Simulation summary

SiI3_ad → SiI2_ad + I_ad on δ-Ni2Si (100) (Ni-terminated, axes b < a < c) by optB88-vdW//rev-vdW-DF2 (remark: the same calculation in rev-vdW-DF2 missed its lab check; no saddle was found on the path) => maximum energy along the proposed reaction path, relative to the adsorbed reactant 0.00 eV
β-Si3N4 (P63/m), Si self-interstitial (Si_i), charge +2 by r²SCAN (remark: such values missed their lab check; the frozen core may make Si's shifts 10 to 20% too large) => initial-state Si 2p core-level shift (CLS, binding-energy scale) from pristine bulk for one atom in the shell 3.1 Å from the defect center, higher in value of the shell's 2 site classes 1.01 eV, ΔEB(Si 2p) w.r.t. perfect bulk (initial-state approx., 1 atom, 3.2 Å from defect center) 1.32 eV